Crystal, Symmetry, System, Theory, Remark, Result
isolated Cl atom on a suspended pristine bilayer of hexagonal SiO2, -, -, rev-vdW-DF2 on r2SCAN+rVV10 geometries, barely checked against measurements, "BE at the most stable site (vs. gas-phase atom, positive if bound) 0.39 eV; energy relative to ½ Cl2 (at its deepest site) 1.02 eV"
isolated Ir atom on suspended single-layer h-BN with a V_B defect whose 3 nearest-neighbour atoms are replaced by O, -, -, RPBE on r2SCAN+rVV10 geometries, the same calculation in r2SCAN+rVV10 missed its lab check, "E_bind at the most favourable binding site, free-atom reference, positive when bound 0.96 eV; ΔE_TS for atom permeation, referenced to the gas-phase atom 0.60 eV; ΔE at the most stable site, relative to an adatom on the defect-free sheet -0.72 eV; saddle-point energy for permeation through the sheet, relative to an adatom on the pristine sheet 0.83 eV"
"single K atom on free-standing graphene with a V4 pore formed by removing a C atom together with its three nearest neighbours, 6 rim atoms each capped by one H", -, -, HSE06+rVV10 on r2SCAN+rVV10 geometries, the same calculation in r2SCAN+rVV10 missed its lab check, "E_bind at the most favourable binding site, free-atom reference, positive when bound 1.84 eV; ΔE_TS for atom permeation, referenced to the gas-phase atom -0.31 eV; ΔE at the most stable site, relative to an adatom on the defect-free sheet -0.51 eV; saddle-point energy for permeation through the sheet, relative to an adatom on the pristine sheet 1.02 eV"
cubic Cu, "Fm-3m, no. 225", "W-C pair (W on Cu's site and interstitial C), 108-site supercell, 4.09 Å apart, sharing 1 host neighbour, C beside 6 Cu", DFT (r2SCAN), not checked against measurements, E_b (positive if bound) 0.030 eV
lone Li adatom on suspended monolayer graphene with a Stone-Wales defect, -, -, r2SCAN+rVV10, this method missed its lab check, "E_bind at the most favourable binding site, free-atom reference, positive when bound 1.76 eV; ΔE_TS for atom permeation, referenced to the gas-phase atom 1.58 eV; formation energy at the most stable site, referenced to bulk Li -0.14 eV; ΔE_TS for passing through the sheet (ref. bulk Li) 3.20 eV; ΔE at the most stable site, relative to an adatom on the defect-free sheet -0.37 eV; saddle-point energy for permeation through the sheet, relative to an adatom on the pristine sheet 2.97 eV"
"lone Rh atom on unsupported monolayer 1H-MoS2 with one S vacancy on the upper face, under 6% in-plane biaxial tension", -, -, r2SCAN+rVV10, this method missed its lab check, "E_bind at the most favourable binding site, free-atom reference, positive when bound 5.08 eV; ΔE_TS for atom permeation, referenced to the gas-phase atom -3.76 eV; formation energy at the most stable site, referenced to bulk Rh 0.71 eV; ΔE_TS for passing through the sheet (ref. bulk Rh) 2.03 eV; ΔE at the most stable site, relative to an adatom on the defect-free sheet -1.69 eV; saddle-point energy for permeation through the sheet, relative to an adatom on the pristine sheet -0.37 eV"
one Cr atom on free-standing pristine monolayer GaS, -, -, r2SCAN+rVV10, this method missed its lab check, "E_bind at the most favourable binding site, free-atom reference, positive when bound 0.90 eV; ΔE_TS for atom permeation, referenced to the gas-phase atom 0.29 eV; formation energy at the most stable site, referenced to bulk Cr 2.84 eV; ΔE_TS for passing through the sheet (ref. bulk Cr) 4.04 eV"
one Re atom on free-standing monolayer 1T-PtSe2 with one Se vacancy in the upper face, -, -, HSE06+rVV10 on r2SCAN+rVV10 geometries, the same calculation in r2SCAN+rVV10 missed its lab check; a second code binds it more weakly; a lower state that displaces an atom of the sheet isn't counted, "E_bind at the most favourable binding site, free-atom reference, positive when bound 5.28 eV"
Al, Fm-3m, "Mn-O pair (Mn on Al's site and interstitial O), 108-site supercell, 4.35 Å apart, sharing 1 host neighbour, O beside 4 Al", RPBE on rescaled r2SCAN geometries, "not checked against measurements; takes r2SCAN's k-mesh correction, which is too large for this functional; may not be converged with the k-mesh", E_b (positive if bound) 0.051 eV
one Cs atom on free-standing monolayer h-BN with a four-atom hole (one N and its three neighbours) whose 6 rim atoms are replaced by O, -, -, HSE06+rVV10 on r2SCAN+rVV10 geometries, the same calculation in r2SCAN+rVV10 missed its lab check, "E_bind at the most favourable binding site, free-atom reference, positive when bound 0.90 eV; ΔE_TS for atom permeation, referenced to the gas-phase atom 0.71 eV; ΔE at the most stable site, relative to an adatom on the defect-free sheet -0.61 eV; saddle-point energy for permeation through the sheet, relative to an adatom on the pristine sheet 0.99 eV"
"single Pt atom on unsupported 1H-phase WSe2 monolayer with a W vacancy and three of the Se atoms bonded to it also missing, cut from the upper face", -, -, rev-vdW-DF2 on r2SCAN+rVV10 geometries, the same calculation in r2SCAN+rVV10 missed its lab check, "E_bind at the most favourable binding site, free-atom reference, positive when bound 6.63 eV; ΔE at the most stable site, relative to an adatom on the defect-free sheet -3.96 eV"
"single Sr atom on unsupported 1H-phase MoS2 monolayer with a Mo vacancy and three of the S atoms bonded to it also missing, cut from the upper face", -, -, HSE06+rVV10 on r2SCAN+rVV10 geometries, the same calculation in r2SCAN+rVV10 missed its lab check, "E_bind at the most favourable binding site, free-atom reference, positive when bound 4.37 eV; ΔE_TS for atom permeation, referenced to the gas-phase atom -2.48 eV; ΔE at the most stable site, relative to an adatom on the defect-free sheet -2.73 eV; saddle-point energy for permeation through the sheet, relative to an adatom on the pristine sheet -0.85 eV"
"single Ca atom on defective monolayer h-BN (free-standing, 4-atom vacancy: one B and its three first neighbours)", -, -, rev-vdW-DF2 on r2SCAN+rVV10 geometries, the same calculation in r2SCAN+rVV10 missed its lab check, "E_bind at the most favourable binding site, free-atom reference, positive when bound 1.10 eV; ΔE_TS for atom permeation, referenced to the gas-phase atom -0.68 eV; ΔE at the most stable site, relative to an adatom on the defect-free sheet -0.90 eV; saddle-point energy for permeation through the sheet, relative to an adatom on the pristine sheet -0.48 eV"
one Zn atom on free-standing pristine monolayer GaSe, -, -, r2SCAN+rVV10, this method missed its lab check, "E_bind at the most favourable binding site, free-atom reference, positive when bound 0.13 eV; ΔE_TS for atom permeation, referenced to the gas-phase atom 1.93 eV; formation energy at the most stable site, referenced to bulk Zn 1.56 eV; ΔE_TS for passing through the sheet (ref. bulk Zn) 3.62 eV"
single Rh atom on freestanding 1H-phase WS2 monolayer with two S vacancies on opposite faces at nearest sites, -, -, RPBE on r2SCAN+rVV10 geometries, the same calculation in r2SCAN+rVV10 missed its lab check, "E_bind at the most favourable binding site, free-atom reference, positive when bound 3.77 eV; ΔE_TS for atom permeation, referenced to the gas-phase atom -0.10 eV; ΔE at the most stable site, relative to an adatom on the defect-free sheet -1.72 eV; saddle-point energy for permeation through the sheet, relative to an adatom on the pristine sheet 1.95 eV"
one Sb atom on free-standing monolayer 1H-MoS2 with O in place of both S atoms of one column, -, -, HSE06+rVV10 on r2SCAN+rVV10 geometries, the same calculation in r2SCAN+rVV10 missed its lab check, "E_bind at the most favourable binding site, free-atom reference, positive when bound 0.38 eV; ΔE at the most stable site, relative to an adatom on the defect-free sheet -0.07 eV"